Calculated properties

compound & symmetry & system & theory & nearest-neighbor distance of Cu in bulk, q = +1 [Å] & Löwdin charge of Cu in the bulk, charge state +1 [e] \\
\hline
InP & F-43m, cubic & interstitial Cu at the In core of the 90° Shockley partial, Burgers vector 1/6⟨112⟩, line along ⟨110⟩, glide plane (111), core structure: glide set, with the double-period reconstruction, one defect per 16.7 Å of line & DFT-r2SCAN & 2.38 & 0.81 \\